With MACE-MPA-0+D3(BJ) (machine-learned potential), we obtain for a 2D slab of Bi₃SbSeSTe₄ an energy of mixing from Bi3SbSe2Te4 and Bi3SbS2Te4 as such sheets of 0.927 meV/atom.